With r²SCAN, we obtain for K3NaTe4O10 (Pm, #6) an electron effective mass of 1.17 m_e.
With optB88-vdW, we obtain for ZnAl2SnO6 (P-3m1) (remark: doubtful: it includes the strain energy of another functional's geometry) a ΔEf of -2.31 eV per atom.
Calculations on TlKF2 (R-3m, #166) with HSE yield a mean atomic volume of 21.0 A^3/atom.
With PBEsol+U, we obtain for Au2CrO2 (P-3m1, #164) (same cell size and shape as Ag2CrO2) a net magnetic moment μ of 0.54 μB per atom.
Calculations on In5GaP5Sb (Pmm2, #25) with GGA-PBEsol (remark: without LO-TO splitting) yield a highest Γ-point phonon frequency of 327 1/cm.
With DFT-LDA, we obtain for NaIn2I3 (Immm, #71) (remark: without LO-TO splitting) a highest Γ-point phonon frequency of 140 1/cm.
With PET-OMAD-S (machine-learned potential), we obtain for Mo2RhPt (Pmmm, #47) an isotropic shear modulus μ (Hill approximation) of 152.3 GPa, a modulus of elasticity (Hill average) of 385.4 GPa, a ν_VRH of 0.265, an aggregate compressional wave velocity VP of 5.840 km s⁻¹, a polycrystalline shear wave velocity of 3.301 km s⁻¹ and a Debye characteristic temperature from elastic data of 447.7 K.
With HSE, we obtain for NiCo2SiGe (P-6m2) (at 12 GPa) a density of states within about 0.2 eV of the Fermi energy of 0.391 states/eV per atom.